Crystal	Symmetry	System	Theory	Remark	Result
IrLu2MgO6	R-3, #148	-	r²SCAN	without LO-TO splitting	top zone-centre optical mode 700 cm^-1
Mg2SnGeO6	R3	-	SevenNet-l3i5 (machine-learned potential)	-	volume 10.9 Å³ per atom
BaCaNi	P2_1/m, #11	uniaxial strain ε = +2% along [100]	SevenNet-0 (machine-learned potential)	doubtful: it relaxed to a cell whose proportions differ from the given one's by over 8%	volume 34.6 Å³ per atom
CNiV	P-62m, #189	-	GGA-PBEsol	-	density of states within about 0.2 eV of the Fermi energy 0.859 states/eV per atom; electron spin polarization in an energy window around EF 4.65 %; VRH shear modulus G 142.0 GPa; E_VRH 370.5 GPa; C11 505.5 GPa; C12 230.4 GPa
Pt2S3Te	P3m1, #156	ε_biax = -1.5% in the (0001) plane	r2SCAN+D3(BJ)	-	theoretical VBM–CBM gap 0.00 eV
BaSr2NiO4	C2/c	-	PET-OMat-S (machine-learned potential)	-	volume 17.1 Å³ per atom
Mg2SrY	Fm-3m, #225	-	PET-OMat-S (machine-learned potential)	-	volume 31.5 Å³ per atom
InPt2SrZn	I-4m2, #119	-	r²SCAN	-	ρ × λ parallel to the c axis 13.30 10⁻¹⁶ Ω m²
hcp cobalt	P6_3/mmc, #194	-	PBEsol+DMFT	-	largest screened d-shell local moment in the paramagnetic phase 0.638 Bohr magnetons; largest equal-time local magnetic moment of any d shell 1.583 Bohr magnetons; effective mass enhancement 2.006
CSn7	Pmm2, #25	uniaxial strain ε = +0.75% along [001]	GGA-PBEsol	-	volume 29.2 Å³ per atom
H4La4S2SeTe	C2/m, #12	-	HSE	-	conduction-band effective mass 0.33 m_e
PdNiCuAl	I-4m2	-	HSE	-	density of states within about 0.2 eV of the Fermi energy 0.201 states/eV per atom; average band velocity magnitude at EF 11.33 10⁵ m/s
CsH6LuRu	F-43m, #216	-	PBEsol+SOC	-	conduction-band effective mass 1.41 m_e
SrNi2Si2N	I4/mmm	+3% uniaxial strain along [100], other dimensions held	LDA	-	density of states within about 0.2 eV of the Fermi energy 0.342 states/eV per atom; strain energy Es 7.210 meV/atom; σ (uniaxial, tension positive) 5.386 GPa
AcRb2Te4Y	P2/m, #10	-	rMGGAC	doubtful	conduction-band effective mass 0.54 m_e
NOP	Cc, #9	(001) biaxial strain, ε∥ = +3%, ε⊥ = 0	vdW-DF3-opt2	-	strain energy Es 6.625 meV/atom; average in-plane stress (tensile positive) 2.900 GPa
AgNNi3	Pm-3m, #221	ε_biax = +3% in the (001) plane	GGA-PBEsol	-	volume 11.1 Å³ per atom
Cd5STe4	I-4, #82	applied [001]–[110] shear of +2.25%	GGA-PBEsol	without LO-TO splitting	top zone-centre optical mode 256 cm^-1
Pb2S3Se3Ti	P3m1, #156	-	LDA	-	K0 42 GPa
Cu2HgSnTe4	I-42m, #121	-	r²SCAN	without LO-TO splitting	top zone-centre optical mode 187 cm^-1
LaLuO7Si2	C2, #5	-	AM05	doubtful: it includes the strain energy of another functional's geometry	formation energy per atom -3.30 eV atom⁻¹
COZr2	R-3m, #166	-	r2SCAN+rVV10	-	formation energy per atom -2.04 eV atom⁻¹
PdTi	P4/nmm, #129	-	GGA-PBEsol	-	formation energy per atom -0.53 eV atom⁻¹
In2N7Sc3Y2	R3m, #160	ε_biax = -4.5% in the (0001) plane	r²SCAN	-	strain energy Es 76.27 meV/atom; average in-plane stress (tensile positive) -23.00 GPa
BaPdZn2	R-3m, #166	(0001) biaxial strain, ε∥ = +3.6%, ε⊥ = 0	LDA	-	theoretical VBM–CBM gap 0.00 eV
CdF6LiRb	P312, #149	-	GGA-PBEsol	-	C33 33.74 GPa; C44 11.80 GPa; Poisson's ratio from the Hill-averaged bulk and shear moduli 0.350; longitudinal wave velocity of the polycrystalline aggregate 3.200 km s⁻¹; transverse elastic wave velocity in the polycrystal 1.535 km s⁻¹; θD^el 200.3 K
AlBInP3	Cm, #8	-	GGA-PBEsol	-	hole effective mass mh* harmonically averaged over directions 0.275 m_e; VRH shear modulus G 53.89 GPa; E_VRH 135.9 GPa; Poisson's ratio from the Hill-averaged bulk and shear moduli 0.261; Vickers hardness predicted by an empirical model 8.137 GPa
Al4GaN5	I4/m, #87	-	GGA-PBEsol	without LO-TO splitting	top zone-centre optical mode 685 cm^-1
MgSe2Te3Zn4	R3m, #160	-	PET-MAD-S 1.6+D3(BJ) (machine-learned potential)	-	VRH shear modulus G 23.23 GPa; E_VRH 60.53 GPa; C11 87.49 GPa; C12 34.71 GPa; C13 30.22 GPa; C33 95.15 GPa
GeMo4Si7	Pmm2, #25	-	r²SCAN	-	formation energy per atom -0.42 eV atom⁻¹
Cd2Hg2STe3	R3m, #160	-	Stillinger-Weber (force field)	without LO-TO splitting	top zone-centre optical mode 314 cm^-1
F2LaLuS2	C2/m, #12	-	GGA-PBEsol	-	transverse elastic wave velocity in the polycrystal 2.531 km s⁻¹; θD^el 326.1 K